DFT results

BaMg₂Sb₂ in #15, Te-on-Sb substitution (Te_Sb), site fraction 1/16 / BLYP (remark: doubtful) / net magnetic moment of the simulation cell (spin only): 1 μ_B
zinc blende aluminum nitride, Ru-on-Al substitution (Ru_Al), with 3.7% ruthenium / PBEsol / net magnetic moment of the simulation cell (spin only): 1 μ_B / highest spin moment of any atom: 0.356 μ_B